First-principles data

We ran r²SCAN on TlSbF6 in R-3 and found that its shear modulus is 9 GPa and its tensile modulus is 24 GPa. When GaVO3(OH)2 in P-1 is calculated with r2SCAN+rVV10, the atomic volume is 10.6 Å³/atom. When rhombohedral SbSiTe₃ in R-3, No. 148 is calculated with r2SCAN+rVV10, the formation energy per atom is -0.14 eV/atom. When tetragonal HgBeTe₂ in I-42d, No. 122 is calculated with r2SCAN+rVV10, the formation energy per atom is -0.27 eV/atom. We ran r²SCAN on monoclinic CuInGaO₄(10-1) in P2/m, No. 10 and found that its surface energy per unit area is 1.08 J/m². We ran G0W0 from r2SCAN (with r2SCAN's spin-orbit coupling added) on Ag2MgSiSe3S in Cm and found that its computed Eg^dir (G0W0+SOC) is 2.23 eV and its computed difference between the direct and fundamental band gaps (G0W0+SOC) is 0.04 eV. We ran r2SCAN+D4 on monoclinic TaTe₂ (tantalum ditelluride) in C2/m, No. 12 and found that its Wulff-averaged surface energy is 0.36 J/m², its Wulff area ratio A_{hkl}/A_total for the dominant form is 33 %, its flatness of the Wulff polyhedron is 1.91, its elongation of the Wulff shape is 1.17, its sphericity of the Wulff shape is 0.84 and its formation energy of a 5 nm nanoparticle is -0.325 eV/atom. When RaSn2Se5 in P21/c is calculated with r2SCAN+rVV10, the computed lowest direct bandgap is 0.60 eV. We ran HSE06 on Rb4Ba4TiNb2WO15(O2) in P1 and found that its computed lowest direct bandgap is 5.05 eV and its computed band gap with SOC is 5.00 eV. When monoclinic V₅S₉ in Cm, No. 8 is calculated with r²SCAN, the formation energy per atom is -1.08 eV/atom. When rhombohedral LaYO₃ (lanthanum yttrium oxide) in R-3, No. 148 is calculated with r2SCAN+U ΔSCF, scaled to measurement, the estimated lowest 4f→5d absorption energy of Ce³⁺ is 2.88 eV. When rhombohedral Zr₄C₃O₂ in R-3m, No. 166 is calculated with r²SCAN, the theoretical density is 6.37 g/cm^3, the ΔE vs. competing phases is 100 meV per atom, the E_coh is 7.51 eV/atom and the density of states at the Fermi level is 0.09 per eV per atom.